- an isolated pair of neutral Na and Rh atoms, lowest electronic state found, relative to the separate atoms: scalar-relativistic MP2 (remark: not checked against measurements) pair potential V(r) at r = 0.25 Å 5641.1 eV, pair potential V(r) at r = 0.3 Å 3678.2 eV, pair potential V(r) at r = 0.35 Å 2533.5 eV, pair potential V(r) at r = 0.4 Å 1820.1 eV, pair potential V(r) at r = 0.45 Å 1327.0 eV, pair potential V(r) at r = 0.5 Å 967.4 eV
- isolated K⁰–Br⁰ atom pair, lowest potential curve found, separated-atom asymptote set to zero: scalar-relativistic PBE0 (remark: not checked against measurements) pair potential V(r) at r = 0.2 Å 12074.6 eV, pair potential V(r) at r = 0.25 Å 7371.4 eV, pair potential V(r) at r = 0.3 Å 4798.8 eV, pair potential V(r) at r = 0.35 Å 3309.7 eV, pair potential V(r) at r = 0.4 Å 2386.4 eV, pair potential V(r) at r = 0.45 Å 1725.6 eV
- isolated He⁰–Lu⁰ atom pair, lowest potential curve found, separated-atom asymptote set to zero: scalar-relativistic r2SCAN (remark: not checked against measurements) pair potential V(r) at r = 2.4 Å 0.275 eV, pair potential V(r) at r = 2.6 Å 0.197 eV, pair potential V(r) at r = 2.8 Å 0.140 eV, pair potential V(r) at r = 3 Å 0.098 eV, pair potential V(r) at r = 3.25 Å 0.062 eV
- isolated B⁰–Pd⁰ atom pair, lowest potential curve found, separated-atom asymptote set to zero: scalar-relativistic r2SCAN (remark: not checked against measurements) pair potential V(r) at r = 0.4 Å 901.1 eV, pair potential V(r) at r = 0.45 Å 652.8 eV, pair potential V(r) at r = 0.5 Å 485.5 eV, pair potential V(r) at r = 0.6 Å 281.6 eV, pair potential V(r) at r = 0.7 Å 163.8 eV, pair potential V(r) at r = 0.8 Å 91.94 eV
- isolated Na⁰–Ba⁰ atom pair, lowest potential curve found, separated-atom asymptote set to zero: scalar-relativistic MP2 (remark: not checked against measurements) pair potential V(r) at r = 0.2 Å 10688.1 eV, pair potential V(r) at r = 0.25 Å 6591.1 eV, pair potential V(r) at r = 0.3 Å 4385.8 eV, pair potential V(r) at r = 0.35 Å 3044.5 eV, pair potential V(r) at r = 0.4 Å 2151.5 eV, pair potential V(r) at r = 0.45 Å 1557.6 eV
- isolated Al⁰–Cr⁰ atom pair, lowest potential curve found, separated-atom asymptote set to zero: scalar-relativistic ωB97M-V (remark: not checked against measurements) pair potential V(r) at r = 0.15 Å 10733.6 eV, pair potential V(r) at r = 0.2 Å 6128.7 eV, pair potential V(r) at r = 0.25 Å 3879.9 eV, pair potential V(r) at r = 0.3 Å 2641.1 eV, pair potential V(r) at r = 0.35 Å 1793.9 eV, pair potential V(r) at r = 0.4 Å 1247.1 eV
- isolated Ar⁰–In⁰ atom pair, lowest potential curve found, separated-atom asymptote set to zero: scalar-relativistic CCSD(T) (remark: not checked against measurements) pair potential V(r) at r = 1.3 Å 46.77 eV, pair potential V(r) at r = 1.4 Å 32.59 eV, pair potential V(r) at r = 1.5 Å 22.69 eV, pair potential V(r) at r = 1.6 Å 15.83 eV, pair potential V(r) at r = 1.8 Å 7.806 eV, pair potential V(r) at r = 2 Å 3.938 eV
- an isolated pair of neutral Cr and In atoms, lowest electronic state found, relative to the separate atoms: scalar-relativistic Hartree-Fock (remark: not checked against measurements) pair potential V(r) at r = 1.2 Å 71.90 eV, pair potential V(r) at r = 1.3 Å 48.85 eV, pair potential V(r) at r = 1.4 Å 33.25 eV, pair potential V(r) at r = 1.5 Å 22.82 eV, pair potential V(r) at r = 1.6 Å 15.80 eV, pair potential V(r) at r = 1.8 Å 7.591 eV
- isolated K⁰–W⁰ atom pair, lowest potential curve found, separated-atom asymptote set to zero: scalar-relativistic r2SCAN (remark: not checked against measurements) pair potential V(r) at r = 0.7 Å 607.6 eV, pair potential V(r) at r = 0.8 Å 366.8 eV, pair potential V(r) at r = 0.9 Å 226.2 eV
- an isolated pair of neutral Rb and Xe atoms, lowest electronic state found, relative to the separate atoms: scalar-relativistic CCSD(T) (remark: not checked against measurements) pair potential V(r) at r = 0.9 Å 399.8 eV, pair potential V(r) at r = 1 Å 270.5 eV, pair potential V(r) at r = 1.1 Å 189.3 eV, pair potential V(r) at r = 1.2 Å 134.9 eV, pair potential V(r) at r = 1.3 Å 97.49 eV, pair potential V(r) at r = 1.4 Å 71.33 eV
- isolated Pd⁰–Bi⁰ atom pair, lowest potential curve found, separated-atom asymptote set to zero: scalar-relativistic PBE0 (remark: not checked against measurements) pair potential V(r) at r = 0.4 Å 8443.3 eV, pair potential V(r) at r = 0.45 Å 5907.0 eV, pair potential V(r) at r = 0.5 Å 4273.0 eV, pair potential V(r) at r = 0.6 Å 2399.8 eV, pair potential V(r) at r = 0.7 Å 1392.8 eV, pair potential V(r) at r = 0.8 Å 828.1 eV
- isolated C⁰–Bi⁰ atom pair, lowest potential curve found, separated-atom asymptote set to zero: scalar-relativistic ωB97M-V (remark: not checked against measurements) pair potential V(r) at r = 0.2 Å 7899.6 eV, pair potential V(r) at r = 0.25 Å 4935.2 eV, pair potential V(r) at r = 0.3 Å 3237.1 eV, pair potential V(r) at r = 0.35 Å 2196.4 eV, pair potential V(r) at r = 0.4 Å 1546.0 eV, pair potential V(r) at r = 0.45 Å 1121.8 eV